When nickel thallium osmium oxide (NiTl2OsO6) in Fm-3m is calculated with HSE06 (remark: not the ground state), the computed E_gap (HOMO-LUMO) is 0.000 eV and the largest atomic spin magnetic moment is 1.781 μ_B.

When the (100) surface of CaRuCoAs2 in I-4m2 (7.9 Å film) is calculated with HSE12s, the near-Fermi-level density of states (DOS, window half-width ≈ 0.2 eV) is 0.398 states/eV per atom.

We ran r2SCAN+SOC on the (110) surface of intermetallic VMo2 in Cmcm (12.0 Å thick) and found that its electron work function is 3.74 eV.

When the (100) surface of ScMn2Al5 in I4/mmm (7.8 Å film) is calculated with PBEsol, the E_surf is 1.90 J/m^2.

We ran HSE06 on a neutral O vacancy defect (site 1 of 4) in O8 Pb2 Te1 U1 in P21/c (pure-element reservoirs, 24-atom supercell) and found that its E_f is 3.03 eV.

When ordered Ag2Si0.5Ge0.5Te3 in Cm is calculated with r2SCAN (remark: doubtful), the hole effective mass (harmonic mean over directions) is 0.546 m_0.

When the (001) surface of zirconium cobalt phosphide (ZrCo4P2) in P42/mnm (5.2 Å thick) is calculated with HSE06, the near-Fermi-level density of states (DOS, window half-width ≈ 0.2 eV) is 0.247 states/eV per atom, the spin polarization P close to the Fermi level is 24.45 % and the largest atomic spin magnetic moment is 1.862 μ_B.

When the (010) surface of tungsten indium oxide (WInO4) in Cmmm (7.0 Å thick) is calculated with r2SCAN, the average nearest-neighbor distance is 1.996 angstrom, the slab thickness d between the centres of the outermost atoms is 6.410 angstrom and the minimum nearest-neighbour distance is 1.948 angstrom.

We ran PBEsol on indium zirconium chloride (In2ZrCl6) in C2/m and found that its E_form is -1.42 eV per atom.

We ran PBEsol on a neutral Si interstitial in magnesium iridium silicide (Mg2IrSi2) in P4/mbm (periodic cell with 40 atoms) and found that its largest displacement magnitude among host-lattice atoms is 2.640 angstrom.

We ran HSE12s on an In-for-Al substitution (site 5 of 7) in intermetallic CuAl3 in P-3m1 (8.33% In doping) and found that its near-Fermi-level density of states (DOS, window half-width ≈ 0.4 eV) is 0.298 states/eV per atom.

When a K-for-Sr substitution in strontium hexaboride (SrB6) in Pm-3m (sublattice concentration 1/8) is calculated with PBEsol, the computed E_gap (HOMO-LUMO) is 0.000 eV.

We ran HSE06 on intermetallic PdPt4Ag3 in Amm2 (remark: doubtful: it includes the strain energy of another functional's geometry) and found that its Pt5Ag3–Pd5Ag3 mixing energy (Amm2 endmembers as reference) is -5.646 meV/atom.

When the (110) surface of intermetallic NbFeIrAl in F-43m (8.6 Å thick) is calculated with HISS, the computed E_gap is 0.00 eV.

When a two-dimensional crystal of lead zinc telluride (PbZnTe2) is calculated with PBEsol, the computed widest gap in the density of states around E_F is 1.354 eV and the computed E_gap (HOMO-LUMO) is 1.354 eV.

When yttrium nickel fluoride (Y2NiF8) in C2/m is calculated with PBEsol, the magnetic moment is 0.18 μ_B/atom.

We ran SevenNet-l3i5 (machine-learned potential) on Nb2 O3 S5 Ti1 V1 in Cm and found that its bulk elastic modulus is 38 GPa.

We ran SevenNet-0 (machine-learned potential) on a F-for-N substitution in B2 La3 N4 in Immm (sublattice concentration 1/16) and found that its substitution energy is -2.20 eV.

When Sn substituting for In (site 1 of 4) in In4Ga2PAs5 in P1 (1 in 12) is calculated with r2SCAN, the computed widest gap in the density of states around E_F is 0.227 eV and the computed E_gap (HOMO-LUMO) is 0.000 eV.

We ran EAM (force field) on intermetallic Ti3Mo2Pt in P4/mmm and found that its lowest optical-branch frequency at the BZ center (negative for an imaginary mode) is 93.27 cm-1.

When TiMoSi4 in C2/m is calculated with r2SCAN, the cell volume per atom is 14.2 Å³ per atom.

When scandium zinc chromium oxide (ScZnCrO4) in Imma is calculated with r2SCAN, the largest atomic spin magnetic moment is 2.544 μ_B.

When Li3CeSb2 in P-3m1 is calculated with HSE12s, the largest atomic spin magnetic moment is 1.008 μ_B.

When a Bi-for-Se substitution (site 1 of 2) in a sheet of antimony triselenide (Sb2Se3) (sublattice concentration 1/18) is calculated with LDA (remark: doubtful: the result may have an error that comes from the set-up or the analysis), the electron work function is 4.56 eV.

We ran HSE06 on CoRh3Cu4Al8 in Imm2 and found that its computed E_gap is 0.00 eV.

We ran WC on the (11-20) surface of gold indium tin antimonide (AuIn2Sn2Sb) in R-3m (8.1 Å thick) and found that its electron work function is 4.32 eV.

We ran OFR2 on intermetallic PdPb2 in I4/mcm and found that its E_form is -0.22 eV per atom.

When zirconium nickel silicide (Zr2Ni12Si7) in P-3 is calculated with HSE06, the near-Fermi-level density of states (DOS, window half-width ≈ 0.4 eV) is 0.349 states/eV per atom.

When the (0001) surface of TaRh3 in P63/mmc (6.6 Å film) is calculated with r2SCAN, the average nearest-neighbor distance is 2.647 angstrom, the slab thickness d between the centres of the outermost atoms is 4.354 angstrom and the minimum nearest-neighbour distance is 2.613 angstrom.

When neutral Li in an interstitial position in B4 Ga1 P5 in R3m (periodic cell with 30 atoms) is calculated with PBEsol (remark: doubtful: it relaxed to a cell whose proportions differ from the given one's by over 8%), the near-Fermi-level density of states (DOS, window half-width ≈ 0.4 eV) is 0.155 states/eV per atom.

We ran r2SCAN on Ba4 Ga1 Sn8 Tl1 Zn6 in I-42m and found that its cell volume per atom is 26.6 Å³ per atom.

We ran PBEsol on a neutral Fe vacancy defect in intermetallic EuFe4Al8 in I4/mmm (periodic cell with 26 atoms) and found that its average outward displacement of the defect's nearest neighbors is 0.017 angstrom and its largest displacement magnitude among host-lattice atoms is 0.071 angstrom.